With PBEsol ΔSCF on r2SCAN+rVV10 geometries, we obtain for a surface Hf atom (bonded to 4 O and 2 F, and to O of the adsorbate; 1.1 Å below the adsorbate-free surface's top heavy atom) beside intact adsorbed O3 on fluorinated monoclinic HfO2(001), with 7.6 bridging F per nm² (coverage 0.95 per nm²) (remark: its lab check passed, but had no case like this; one of several forms of this termination; the surface is metastable, as it has a lower form; less sure for a transition metal in a compound) a core-level Hf 4f7/2 binding-energy shift (relative to the substrate's own line) of 0.16 eV. With r2SCAN ΔSCF on r2SCAN+rVV10 geometries, we obtain for a Hf atom (in C8H25HfN4; bonded to 4 N, and to O of the surface) of reacted Hf(NMe2)4 (turned into C8H25HfN4 (with H from the slab, on O)) on Si₀.₅Ge₀.₅(100) slab with one Si-bound OH and one Ge-bound H per dimer, alternating between the two sides of the row (surface concentration Γ = 0.82 nm⁻²) (remark: not checked against measurements; one random arrangement of the alloy; other products may be lower; less sure for a transition metal in a compound) a core-level Hf 4f7/2 binding-energy shift (relative to Hf bonded to 4 N in gaseous Hf(NMe2)4) of -0.41 eV, an initial-state part of the Hf 4f7/2 shift (relative to Hf bonded to 4 N in gaseous Hf(NMe2)4) of 0.66 eV and a final-state (screening) part of the Hf 4f7/2 shift (relative to Hf bonded to 4 N in gaseous Hf(NMe2)4) of -1.07 eV. With PBEsol ΔSCF on r2SCAN+rVV10 geometries, we obtain for a Hf atom (bonded to 3 N and C, and to 2 Ir of the surface) of intact adsorbed HfCp(NMe2)3 on bare Ir(111) (coverage 0.98 per nm²) (remark: not checked against measurements; partly dissociated, with a bond stretched by over 18%; less sure for a transition metal in a compound) a core-level Hf 4f7/2 binding-energy shift (relative to Hf bonded to 3 N and 5 C in gaseous HfCp(NMe2)3, after adding the adsorbate-free surface's work function) of 0.47 eV. Calculations on a Hf atom (bonded to 4 Br, and to 2 O of the surface) of intact adsorbed HfBr4 on (1̄11)-oriented monoclinic ZrO₂ after surface hydroxylation (4.5 × 10¹⁴ OH/cm² in bridging sites) (surface concentration Γ = 0.75 nm⁻²) with PBEsol ΔSCF on r2SCAN+rVV10 geometries (remark: not checked against measurements; a bond of the surface opens; less sure for a transition metal in a compound) yield a core-level Hf 4f7/2 binding-energy shift (relative to Hf bonded to 4 Br in gaseous HfBr4) of -2.31 eV. With RPBE ΔSCF on r2SCAN+rVV10 geometries, we obtain for a Hf atom (in a molecule with no bond to the surface; bonded to 4 I) of intact adsorbed HfI4 on H/Ru(0001) (1 ML, fcc hollow) (surface concentration Γ = 0.99 nm⁻²) (remark: not checked against measurements; a charge-transfer final state, so the main line may lie higher; less sure for a transition metal in a compound) a core-level Hf 4f7/2 binding-energy shift (relative to Hf bonded to 4 I in gaseous HfI4, after adding the adsorbate-free surface's work function) of -1.73 eV. Calculations on a Hf atom (bonded to 3 N and H, and to 2 N of the surface) of adsorbed HfCp(NMe2)3 (with a ligand detached from its metal) on clean (101̄0) surface of AlN (surface concentration Γ = 0.59 nm⁻²) with HSE06 ΔSCF on r2SCAN+rVV10 geometries (remark: not checked against measurements; partly dissociated, with a bond stretched by over 18%; at best metastable, as a reacted form is lower; less sure for a transition metal in a compound) yield a core-level Hf 4f7/2 binding-energy shift (relative to Hf bonded to 3 N and 5 C in gaseous HfCp(NMe2)3) of 1.11 eV. With RPBE ΔSCF on r2SCAN+rVV10 geometries, we obtain for a Hf atom (in C12H27HfO3; bonded to 3 O, and to 2 O of the surface) of reacted Hf(OtBu)4 (split into C12H27HfO3 (on O) and C4H9O (on Mo)) on (110) surface of molybdenum with a 2×1 superstructure of oxygen in threefold hollows at half-monolayer coverage (surface concentration Γ = 0.55 nm⁻²) (remark: not checked against measurements; other products may be lower; less sure for a transition metal in a compound) a core-level Hf 4f7/2 binding-energy shift (relative to Hf bonded to 4 O in gaseous Hf(OtBu)4, after adding the adsorbate-free surface's work function) of -0.10 eV. Calculations on a Hf atom (in C8H26HfN4; bonded to 4 N, and to 2 O of the surface) of reacted Hf(NMe2)4 (turned into C8H26HfN4 (with H2 from the slab, on O)) on hydroxylated (010) surface of β-Ga₂O₃ with OH densities of 5.8 nm⁻² (terminal) and 5.8 nm⁻² (bridging) (surface concentration Γ = 0.73 nm⁻²) with r2SCAN ΔSCF on r2SCAN+rVV10 geometries (remark: not checked against measurements; other products may be lower; less sure for a transition metal in a compound) yield a core-level Hf 4f7/2 binding-energy shift (relative to Hf bonded to 4 N in gaseous Hf(NMe2)4) of 1.25 eV, an initial-state part of the Hf 4f7/2 shift (relative to Hf bonded to 4 N in gaseous Hf(NMe2)4) of 2.05 eV and a final-state (screening) part of the Hf 4f7/2 shift (relative to Hf bonded to 4 N in gaseous Hf(NMe2)4) of -0.80 eV. With PBEsol ΔSCF on r2SCAN+rVV10 geometries, we obtain for a Hf atom (in C9H24HfN3; bonded to 3 N, and to O of the surface) of the adsorbed product of the step Hf(NEtMe)4 → Hf(NEtMe)3* + NEtMe* on bare α-quartz SiO2(0001), closed by siloxane bridges (coverage 0.70 per nm²) (remark: not checked against measurements; the product may have lower forms; less sure for a transition metal in a compound) a core-level Hf 4f7/2 binding-energy shift (relative to Hf bonded to 4 N in gaseous Hf(NEtMe)4) of 0.51 eV. With r2SCAN ΔSCF on r2SCAN+rVV10 geometries, we obtain for a Hf atom (bonded to 3 N and 5 C) of intact adsorbed HfCp(NMe2)3 on clean (110) surface of InP (surface concentration Γ = 0.68 nm⁻²) (remark: not checked against measurements; less sure for a transition metal in a compound) a core-level Hf 4f7/2 binding-energy shift (relative to Hf bonded to 3 N and 5 C in gaseous HfCp(NMe2)3) of 0.67 eV, an initial-state part of the Hf 4f7/2 shift (relative to Hf bonded to 3 N and 5 C in gaseous HfCp(NMe2)3) of 1.75 eV and a final-state (screening) part of the Hf 4f7/2 shift (relative to Hf bonded to 3 N and 5 C in gaseous HfCp(NMe2)3) of -1.08 eV. Calculations on a Hf atom (bonded to 3 N and 5 C, and to O of the surface) of intact adsorbed HfCp(NMe2)3 on pristine hexagonal La₂O₃(0001) (surface concentration Γ = 0.83 nm⁻²) with PBEsol ΔSCF on r2SCAN+rVV10 geometries (remark: not checked against measurements; a little less sure, as it converged slowly; less sure for a transition metal in a compound) yield a core-level Hf 4f7/2 binding-energy shift (relative to Hf bonded to 3 N and 5 C in gaseous HfCp(NMe2)3) of 0.02 eV.